DFT results

| compound | symmetry | case | method | remark | result |
|---|---|---|---|---|---|
| cubic indium phosphide | F-43m | As interstitial (As(i)) | DD-RSH-CAM | - | d_NN(As–P) at q = +3 2.47 Å |
| amorphous HfO2 with 6.7 OH per nm² | - | tetrakis(dimethylamido)hafnium adsorbed on a full inhibitor layer of hexanethiol (bound by HexSH + OH* → C6H13S* + H2O; 4.2 per nm²), 1.19 nm² cell, gas at 10 Pa | transition-state theory on optB88-vdW//r2SCAN+rVV10 | not checked against measurements; one patch of a glass that a learned potential made; with estimated vibrations | common logarithm of the fraction of sites occupied by the intact molecule at equilibrium at 250 °C, disregarding reactions -6.3 |
| reaction MoH(Cp)* → Mo(Cp)* + H* on Si-terminated tetragonal MoSi2(112) | - | - | rev-vdW-DF2 | - | molybdenum-hydrogen distance in the activated complex (bond being broken) 2.23 Å; magnitude of the imaginary vibrational wavenumber at the saddle point, slab kept rigid 442 cm⁻¹; net Bader charge of the adsorbate at the transition state 0.04 e; ΔE_ZPE‡ for the forward reaction -0.04 eV |
| pristine Cu(111) | - | reaction Ru(EtCp)2 → C14H17Ru* + H* (by C-H scission; Ru(EtCp)2 = bis(ethylcyclopentadienyl)ruthenium) at a full inhibitor layer of acetylacetone (enol) (bound by Hacac → C5H7O2* + ½ H2; 2.7 per nm²), simulation cell cross-section 1.48 nm² | r2SCAN+rVV10 | an unconfirmed saddle; the inhibitors move aside, over an unknown barrier | Bader charge on the reacting Cu atom in the transition state 0.17 e; Bader charge on the reacting C atom in the transition state -0.28 e; Bader charge on the reacting H atom in the transition state -0.04 e |
| hydrogenated amorphous silicon carbonitride (SiCN:H) with 39% H (modelled as Si36N22C28H54) | - | reaction Si-N + CH3OH → Si-OCH3 + H-N of one molecule with one Si-N bond, at one 1.79 Å bond picked for a low product, with the attacked Si bonded to 4 N, and the leaving N to 3 Si at angles of 112° and 127° to the bond, with the molecule beside it, before it reacts | r2SCAN+rVV10 | the glass is a bond-switching model | Bader charge on Si at the site of attack 3.08 e; Bader charge on the leaving N atom -2.32 e; Bader effective charge of the O atom originating from the molecule -1.15 e; net Bader charge on the transferring H 0.59 e |
| alpha-aluminum oxide | R-3c | Ge-on-Al substitution (GeAl), q = -3, Ge relaxed off-site, no electron–phonon scattering, defect density 1e20 cm⁻³ | r2SCAN + T-matrix and Boltzmann transport | this method missed its lab check on dopants that give free carriers | average defect scattering rate of 2 THz phonons from mass contrast alone 0.24 ns⁻¹; average defect scattering rate of 3 THz phonons from mass contrast alone 1.6 ns⁻¹; average defect scattering rate of 4 THz phonons from mass contrast alone 8.0 ns⁻¹; average defect scattering rate of 6 THz phonons from mass contrast alone 140 ns⁻¹; average defect scattering rate of 8 THz phonons from mass contrast alone 87 ns⁻¹; average defect scattering rate of 12 THz phonons from mass contrast alone 39 ns⁻¹ |
| amorphous indium zinc oxide with an atomic In:Zn ratio of 2:1 | - | O atom (bonded to 3 In and 1 Zn at 2.00 to 2.28 Å), defect-free quenched configuration #1 | r²SCAN | such values missed their lab check; a learned potential made the glass | ¹⁷O QCC (C_Q) 1.53 MHz; asymmetry parameter η of the electric field gradient tensor 0.82 |
| C diffusion within the Σ5 symmetric tilt grain boundary with (210) boundary plane and [001] tilt axis in fcc Rh | - | - | RPBE | the same calculation in r2SCAN missed its lab check | diffusion activation energy along [001], including any defect formation 1.08 eV; diffusion activation energy along [1-20], including any defect formation 1.35 eV; activation energy in the easiest direction minus the bulk value -0.46 eV; difference between grain-boundary and bulk activation energies plus segregation energy (lowest-barrier direction) -1.34 eV |
| isolated neutral S–Hf atom pair | - | energies in the center-of-mass system, collision at zero impact parameter, lowest state found | scalar-relativistic r2SCAN | not checked against measurements | classical turning point at 1000 eV 0.575 Å; classical turning point at 3000 eV 0.4064 Å |
| isolated neutral Ca–Sn atom pair | - | vs. E_cm, classical scattering on the repulsive part of V(r), lowest state found | scalar-relativistic LDA | not checked against measurements | momentum transfer cross-section σ_mt at a collision energy of 100 eV 4.62 Å²; momentum transfer cross-section σ_mt at a collision energy of 300 eV 2.73 Å²; momentum transfer cross-section σ_mt at a collision energy of 1000 eV 1.41 Å²; momentum transfer cross-section σ_mt at a collision energy of 3000 eV 0.705 Å² |
| amorphous In-Ga-Zn-O (In:Ga:Zn = 10:1:1) | - | In atom (bonded to 6 O; to 5 O without the defect; 3.52 Å from the defect) at interstitial H (charge -1; as H on metal; nearest metals In at 1.8 Å, In at 1.9 Å, Ga at 3.1 Å, Ga at 3.3 Å and In at 3.3 Å) | r²SCAN | such values missed their lab check, which had only other elements; a learned potential made the glass; usually not the lowest form at this charge; includes a lasting rearrangement of the glass | C_Q(¹¹⁵In) -103 MHz; asymmetry parameter η of the electric field gradient tensor 0.72 |
| hexagonal niobium nitride | P-6m2 | vacancy-assisted Mo migration, replacing niobium, with a niobium-site vacancy as its partner | r²SCAN | not checked against measurements | solute–vacancy binding energy (positive = attractive) 0.09 eV |
| HfO2:Sc (Pca2₁, 6.25% cation-site substitution, 1.56% of O sites vacant for charge balance) | - | (001) thin film, in-plane biaxial strain -3%, one Hf30Sc2O63 quasirandom supercell, homogeneous ferroelectric switching along the Pbcm path in which O²⁻ penetrates the cation planes | r²SCAN | the same calculation in r2SCAN+rVV10 missed its lab check; real films switch at far lower fields | E_c (intrinsic, max. path slope, forward) 20.7 MV/cm; intrinsic coercive field from the maximum slope of the switching path, backward 21.8 MV/cm |
| cubic gallium arsenide | F-43m | Zn_Ga at the Ga core of the 30° Shockley partial dislocation, Burgers vector 1/6⟨112⟩, line along ⟨110⟩, glide plane (111), core structure: glide set, with its core atoms paired along the line, one defect per 16.0 Å of line | HSE06 on r2SCAN geometries | the same calculation in r2SCAN missed its lab check in Si; includes the potential of a charged line, which depends on the cell | defect–dislocation binding energy at E_F = E_V + 0.42 eV, positive for attraction 0.82 eV; defect–dislocation binding energy at E_F = E_V + 1.27 eV, positive for attraction 0.02 eV |
| dried amorphous SiO2, with strained, exposed Si and 1.4 free OH per nm² | - | C atom (in CH3; bonded to 3 H, and to Si of the surface) of reacted InMe3 (split into C2H6In (on O) and CH3 (on Si)), coverage 0.69 per nm² | r2SCAN on r2SCAN+rVV10 geometries | one small patch, and a learned potential made the glass; the surface is metastable, as it has a lower form; other products may be lower | ground-state Bader charge of C -0.81 e; final-state partial charge on C from Bader analysis, including the charge of the core hole -1.41 e; adsorbate Bader electron gain in the core-hole state (overstates charge transfer) 0.20 |
| BaMg2 | P63/mmc | r2SCAN structure | r²SCAN | - | areal ballistic conductance for transport normal to the (0001) plane 0.180 ×10¹⁵ S/m²; areal ballistic conductance for transport normal to the (10-10) plane 0.367 ×10¹⁵ S/m²; areal ballistic conductance for transport normal to the (11-20) plane 0.376 ×10¹⁵ S/m²; areal ballistic conductance for transport normal to the (10-11) plane 0.340 ×10¹⁵ S/m² |
| gas-phase reaction [La(SiMe3)3]2 → 2 La(SiMe3)3 | - | - | ωB97M(2)//PBE0-D3(BJ) | not checked against measurements | ΔH_diss(298 K) 342.3 kJ/mol |
| 3C-silicon carbide | F-43m | Nb-on-C substitution (NbC), 1×10²⁰ cm⁻³ defects in the +3 charge state, Nb displaced on relaxation into an interstitial–vacancy-like pair, without phonon–carrier scattering | r2SCAN + T-matrix and Boltzmann transport | this method missed its lab check on dopants that give free carriers; the defect's scattering is probably a little low; may not be converged in the phonon mesh | reduction in lattice thermal conductivity at room temperature 69 %; additional thermal resistivity at room temperature 4.4 m K/kW |
| hexagonal molybdenum phosphide | P-6m2 | unsupported Ø 0.76 nm nanowire with [0001] axial orientation, made, periodic Mo5P5 cell of 10 atoms, current parallel to the wire at 300 K, weighted by atomic-sphere projections | r²SCAN | magnetic here, unlike the bulk, perhaps spuriously; functionals differ widely on its moments; another spin state competes | G_undercoordinated/G_total (ballistic) 80.0 % |
| unimolecular decomposition SbOCl2⁻ → Cl + SbOCl⁻ in vacuum | - | - | ωB97M-V//ωB97X-D3(BJ) | not checked against measurements | energy of dissociation at 0 K 3.88 eV |
| tetragonal dimolybdenum nitride | I4_1/amd | Si interstitial (Si(i)) | PBEsol on r2SCAN geometries | not checked against measurements; the host's order may not be its lowest; the perfect host can distort, which makes this less sure; a lower, rearranged form of the interstitial may be missing; a lower, disordered structure isn't counted | solution energy of Si relative to bulk Si 3.36 eV |
| TiO2 in the rutile structure with Ti partially replaced by Be and W (1 and 1, respectively, in 8 formula units) | - | stress-free P1 phase, most stable arrangement tested, ideal rutile frame with a ≤ b, single-domain state at fixed strain and 0 K | r2SCAN+rVV10 with PBEsol's Born charges and ε∞ | this method missed its lab check; the rutile cell is partly reconstructed; the cell is polar, so this may be a frozen ferroelectric's response; undoped rutile TiO2 comes out much too soft | ⟨ε_s⟩ 55.0; ε_a(0) 57.8; static permittivity in the b direction 63.4; static dielectric constant along c 43.6 |
| gas-phase dissociative ionization e⁻ + SiH3(OiPr) → SiH3 + OiPr⁺ (rearranged) + 2 e⁻ | - | - | CCSD(T)//ωB97X-D3(BJ) | not checked against measurements | thermochemical threshold at 0 K 10.46 eV |
| a-In-Ga-Zn-O (In:Ga:Zn = 2:1:3) containing an O_i defect | - | at a site where it rests at charge 0 as a peroxide ion, with O bonded to Zn at 1.95 Å, Zn at 1.97 Å, Zn at 2.43 Å, and O bonded to Zn at 1.95 Å, In at 2.22 Å, Fermi level at the conduction band minimum, against ½O2 | HSE | a learned potential made the glass; not checked against measurements, and a related check on crystals missed; one site in one model | defect formation energy, q = 0 0.88 eV; defect formation energy, q = -2 -0.57 eV |
| benzaldehyde adsorbed on bare monoclinic WO3(001) | - | 0.92 intact molecules per nm² | RPBE-D3//r2SCAN+rVV10 | - | electronic adsorption energy ΔE_ads, exothermic negative -0.93 eV |
| amorphous indium gallium oxide with an atomic In:Ga ratio of 1:5 | - | O atom (bonded to 2 In and 2 Ga; 3.28 Å from the defect) at an O vacancy holding one H (charge +1; as H on metal; the missing O was bonded to 1 In and 3 Ga; nearest metals Ga at 2.0 Å, In at 2.3 Å, Ga at 2.4 Å, Ga at 2.9 Å and In at 3.6 Å) | HSE06 on r2SCAN geometries | such values missed their lab check; a learned potential made the glass | ¹⁷O QCC (C_Q) 3.72 MHz |
| clean AlN(11-20) | - | reaction NH3(g) → NH2* + H* (dissociative adsorption; NH2 goes to the Al atom and H to the N atom) at two bonded surface atoms (bare Al and bare N), 1.07 nm² cell | r2SCAN+rVV10 | - | Bader charge on the reacting Al atom in the transition state 2.50 e; Bader charge on the reacting H atom in the transition state 0.47 e |
| tetragonal LaZn2Al2 | I4/mmm | r2SCAN lattice parameters and atomic positions | r2SCAN + Boltzmann transport with a constant mean free path | not checked against measurements | three-axis-averaged transverse orbital Δρ/ρ(0) at Bℓ = 100 T nm (ℓ the mean free path) 1.6 %; three-axis-averaged transverse orbital Δρ/ρ(0) at Bℓ = 1000 T nm (ℓ the mean free path) 41 %; relative resistivity change from orbital motion in a longitudinal magnetic field, averaged over three axes at Bℓ = 100 T nm 0.97 %; relative resistivity change from orbital motion in a longitudinal magnetic field, averaged over three axes at Bℓ = 1000 T nm 26 % |
| amorphous In-Ga-Zn-O (In:Ga:Zn = 5:1:6) | - | Zn atom (bonded to 4 O; 3.05 Å from the defect) at an O vacancy (charge +2; the missing O was bonded to 2 In and 1 Zn; nearest metals Zn at 2.1 Å, In at 2.4 Å, In at 2.4 Å, Zn at 3.0 Å and In at 3.3 Å) | r²SCAN | such values missed their lab check; a learned potential made the glass; includes a lasting rearrangement of the glass | ⁶⁷Zn quadrupole coupling constant (C_Q) 7.8 MHz; asymmetry parameter η of the electric field gradient tensor 0.80 |
| glassy InGaZnO4 | - | O atom (bonded to 3 In and 1 Zn; to 2 In and 1 Zn without the defect; 3.86 Å from the defect) at an O vacancy (charge 0; the missing O was bonded to 2 Ga and 1 Zn; nearest metals In at 2.1 Å, Zn at 2.1 Å, Ga at 2.2 Å, Ga at 2.9 Å and In at 3.2 Å) | HSE06 on r2SCAN geometries | such values missed their lab check; a learned potential made the glass | ¹⁷O QCC (C_Q) -2.79 MHz |
| Al(CH3CH(CH2)CH3)Cp adsorbed on Al/Co-terminated CoAl(110) | - | - | rev-vdW-DF2 | the program warned about an electronic state | net charge of the adsorbed species by Bader analysis -0.32 e; ΔWF on adsorption, 1.6 nm² per adsorbate -0.57 eV; upper end of the adsorbate's harmonic vibrational spectrum 3045 cm⁻¹ |
| cubic Y6Pt13Ga4 | Im-3m | r2SCAN lattice parameters and atomic positions | r2SCAN + Boltzmann transport with a constant mean free path | this method missed its lab check; the mean Hall coefficient's sign depends on the scattering that is assumed; the bands' parts of the mean Hall coefficient nearly cancel, so unequal scattering could change even its sign | initial slope dρ_H/dB of the ordinary Hall resistivity at 295 K (negative if electron-like) 1.22 ×10⁻¹⁰ m³/C |